DFT results

## monoclinic NiNb2S6 (space group C2/m, no. 12), neutral native Ni interstitial (Ni_{i}), 27 atoms/cell
HSE06 results
DOS within ~0.4 eV of E_F: 0.111 states/eV per atom
spin polarisation in the vicinity of the Fermi level: -8.82 %
net spin magnetisation per cell: 1.006 Bohr magnetons
largest atomic spin magnetic moment: 0.966 Bohr magnetons

## tetragonal Zr2PtNi2 (space group P4/mbm, no. 127), Au substitutional on Pt (AuPt), site fraction 1/6
PBEsol results
DOS within ~0.4 eV of E_F: 0.681 states/eV per atom

## trigonal Co2AlSi2 (space group P-3m1, no. 164), Ge substitutional on Co (GeCo), site fraction 1/12
HSEsol results
DOS within ~0.4 eV of E_F: 0.146 states/eV per atom

## P-Ti3AlC, Ge substitutional on Ti (GeTi), site fraction 1/24
HSE06 results
DOS within ~0.4 eV of E_F: 0.463 states/eV per atom

## Pd5SnSe (space group P4/mmm), Pb substituting for Sn, 1 in 4
PBEsol results
DOS within ~0.4 eV of E_F: 0.572 states/eV per atom

## monoclinic La4IrPdTe2 (space group P2/m, no. 10), neutral antisite Pd on the Te sublattice (PdTe) (site 2 of 2), 32 atoms/cell
PBEsol results
DOS within ~0.4 eV of E_F: 0.611 states/eV per atom

## tetragonal TiNb2Ga4 (space group I4/mmm, no. 139), Hf substitutional on Ti (HfTi), site fraction 1/4
r²SCAN+D3(BJ) results
DOS within ~0.4 eV of E_F: 0.349 states/eV per atom

## orthorhombic Ta3Ru4Cu (space group Pmmm, no. 47), neutral Ru vacancy (VRu) (next to 2 Cu, 6 Ru and 6 Ta), 32 atoms/cell
r2SCAN results
DOS within ~0.4 eV of E_F: 0.424 states/eV per atom